the surface reaction Hf(N(CH₃)₂)(NH₂)(ads) → Hf(NH₂)(ads) + N(CH₃)₂(ads) on HfN(100), Hf/N-terminated was studied in r²SCAN+rVV10//rev-vdW-DF2 (remark: the same calculation in rev-vdW-DF2 missed its lab check), where its activation barrier from the adsorbed reactant equals 1.84 eV. Vacancy-mediated indium diffusion in Ti₂AlN (P6₃/mmc, hexagonal) (on the Al sublattice, in a pair with one Al vacancy) was studied in optB86b-vdW on r²SCAN geometries (remark: the same calculation in r2SCAN missed its lab check; diffusion in real samples may be far faster), where its activation energy of diffusion with equilibrium vacancies (against bulk Al) equals 3.70 eV. Within B3LYP-D4/C-PCM, the intermediate in the aqueous cleavage of the Si-Si bond of Si(OH)3-SiH2SiH3 (a cluster model of silicon) by HF2⁻ (3 further explicit waters, etchant at 1 mol/L, associative path; at this point: adduct) is found to have a Si-Si distance (bond to the leaving group) of 2.351 Å, a Si-F distance (new bond) of 1.766 Å and an angle between the new bond and the bond to the leaving group of 87 degrees. Within HSE06 on r²SCAN geometries, an O atom (bonded to 4 In at 2.12 to 2.58 Å) in amorphous ternary oxide containing indium and gallium in a mole ratio of 3 to 1 (undefected host, quenched structure no. 5) (remark: such values missed their lab check; a learned potential made the glass) is found to have a quadrupole coupling C_Q of ¹⁷O of 7.00 MHz. One Kr atom in amorphous La2Si2O7 (at one cell's bottleneck, centred 1.98 Å from the nearest atom of the undisturbed glass, closest contact Kr to O 2.78 Å) was studied in PBE0-D3(BJ) on r²SCAN+rVV10 geometries (remark: not checked against measurements; a learned potential made the glass; bonds of the glass change; the gas only turns or shifts at the saddle; a lower path may be missing), where its barrier to permeation (highest point of the easiest path through the glass, relative to the free gas) equals 3.21 eV. A C atom (in C11H24N3Zr; bonded to H, 2 C and Zr; one of 5 alike) of reacted ZrCp(NMe2)3 (turned into C11H24N3Zr (with H from the slab, on O)) on amorphous Al2O3 with 7.2 OH per nm² (coverage 0.45 per nm²) was studied in r²SCAN on r²SCAN+rVV10 geometries (remark: one small patch, and a learned potential made the glass; the surface is metastable, as it has a lower form; other products may be lower), where its Bader charge of C (ground state) equals -0.10 e, its Bader charge of C (with the core hole, counting its charge) equals -1.28 e and its adsorbate's gain of Bader electrons with the core hole (which overstates the charge transfer) equals 0.08. Within harmonic transition-state theory on RPBE//rev-vdW-DF2, the splitting of surface-bound MoF₂ into surface-bound MoF and one fluorine adatom on the molybdenum/silicon-terminated (110) face of tetragonal MoSi₂ is found to have a log10 of the forward rate constant in s⁻¹ (200 °C) of 7.1, a log10 of the forward rate constant in s⁻¹ (300 °C) of 8.2, a log10 of the forward rate constant in s⁻¹ (400 °C) of 8.9 and a log10 of the backward rate constant in s⁻¹ (300 °C, per site at unit coverages) of 8.4. Within ωB97M-V/SMD//B3LYP-D4, transition state 3 along the aqueous-phase H₂O₂ oxidation pathway of the In-P bond in cluster In(OH)₂(H₂O)-PH₂, representing InP (no further explicit waters, etchant at 1 mol/L, multistep oxidation; at this point: P-O forms, In-P breaks, O-O breaks and H transfer) (remark: probably too high, as this functional overestimates saddles with a long O-O bond) is found to have a In-P Wiberg bond order (bond to the leaving group) of 0.22, an intrinsic atomic orbital charge on the central In of 1.57 e and an intrinsic atomic orbital charge on the leaving P of 0.38 e. Within harmonic transition-state theory on optB88-vdW//rev-vdW-DF2, the surface reaction Al(CH₃)₃* + ZrF₄* → Al(CH₃)₃F* + ZrF₃* on Al-terminated D0_23-ZrAl₃(110) (remark: the same calculation in rev-vdW-DF2 missed its lab check on barriers; the barrier may be too low, as DFT didn't follow the whole path) is found to have a log10 of the forward rate constant in s⁻¹ (200 °C, per site at unit coverages) of -1.4, a log10 of the forward rate constant in s⁻¹ (300 °C, per site at unit coverages) of 1.3, a log10 of the forward rate constant in s⁻¹ (400 °C, per site at unit coverages) of 3.1 and a log10 of the backward rate constant in s⁻¹ (300 °C, per site at unit coverages) of 7.3. Within HISS, As on O's site in wurtzite ZnO (P63mc) (net spin 0 μB at charge +5 and 1 μB at charge +4, in a metastable form at charge +5) (remark: it has rearranged away from the named sites; one charge is never the lowest (negative U); the same atoms are lower as another defect; an unsure charge correction; this method missed its lab check) is found to have a transition level above valence band (+5/+4) of 1.62 eV and a transition level below conduction band (+5/+4) of 1.84 eV. Within r²SCAN with half a core hole, an O atom (neighbours Ga at 1.77 Å (which has 4 O), Zn at 1.86 Å (4 O), Ga at 1.88 Å (4 O)) in amorphous ternary oxide containing gallium and zinc in a mole ratio of 5 to 1 (no defects, quench #2, broadening = 1 eV, energy calibrated to expt. ZnO peak) (remark: not checked against measurements; a learned potential made the glass) is found to have a peak cross-section of the O K-edge absorption (1st of 2 peaks) of 1.17 Mb and a peak cross-section of the O K-edge absorption (2nd of 2 peaks) of 0.50 Mb. A Zn atom (bonded to 4 O; to 5 O without the defect; 2.37 Å from the defect) at an O vacancy (charge +2; the missing O was bonded to 1 In and 3 Zn; nearest metals Zn at 2.4 Å, Zn at 2.5 Å, Zn at 2.7 Å, Zn at 3.1 Å and In at 3.1 Å) in amorphous In-Zn oxide (In:Zn = 1:5) was studied in DFT (r2SCAN) (remark: not checked against measurements; a learned potential made the glass; includes a lasting rearrangement of the glass; without the cell's charged background, about 0.2 eV higher per unit of positive charge; with the core hole its sign may differ), where its initial-state Zn 1s binding-energy shift (relative to its element's mean in the defect-free film) equals 0.34 eV and its initial-state Zn 1s binding-energy shift (relative to the same atom without the defect) equals 0.38 eV. Within r²SCAN on r²SCAN+rVV10 geometries, a free-standing (100) film of 7 cation layers cut from rock salt (Fm-3m) MgO (3×3 cell, bare, doped with 1 Ba for Mg per 79 Å² cell, dopants in the middle layers) (remark: not checked against measurements) is found to have a solution energy (taking up rock-salt BaO and giving off rock-salt MgO) of 5.718 eV per Ba and a magnitude of the change on doping in the vacuum-level step of 0.00 eV. Within DFT (r2SCAN), polar orthorhombic (Pca21) Hf0.5Zr0.5O2 with Ti on 12.5% of the cation sites (clamped to the polar phase's (111) plane at 0% biaxial strain, in its own lowest orientation, one quasi-random Hf14Zr14Ti4O64 cell) (remark: not checked against measurements) is found to have a shortest edge of the pseudocubic cell of 5.001 Å, a middle edge of the pseudocubic cell of 5.053 Å and a longest edge of the pseudocubic cell of 5.272 Å. Within optB88-vdW//rev-vdW-DF2, the reaction SiH(CH3)3* → SiH(CH3)2* + CH3* on Ru(0001) precovered with 9.8 O per nm² (1.02 nm² cell) (remark: the same calculation in rev-vdW-DF2 missed its lab check on clean surfaces' barriers; the barrier may be too high, as the path starts above the reactants' lowest state; the layer rearranges into a higher form than its reference, and a lower one may exist; any barrier to entering the layer is left out; DFT didn't follow the whole path) is found to have an energy of the transition state relative to the gas-phase reactant of 0.25 eV. the elementary step SiBr₂* → SiBr* + Br* on the Si-terminated (101̄2) surface of NbSi₂ at a preadsorbed Si coverage of 15.6 nm⁻² (lateral cell area: 1.53 nm²) was studied in harmonic transition-state theory on rev-vdW-DF2 (remark: this method missed its lab check on clean surfaces' barriers; the surface itself rearranges; the layer rearranges into a lower form than its reference; an adsorbed state may be short-lived; the layer has a lower arrangement that the search missed; the layer is metastable), where its log10 of the backward rate constant in s⁻¹ (300 °C, per site at unit coverages) equals 7.5.